Simulation summary

Within r2SCAN-D4//ωB97X-D3(BJ), the pre-reaction complex of the gas-phase protolysis Ti(NH₂)₂Cl₂ + NH₃ → Ti(NH₂)₃Cl + HCl (S = 0) (remark: not checked against measurements) is found to have a ΔH(298 K) relative to separated reactants of -56.9 kJ mol⁻¹.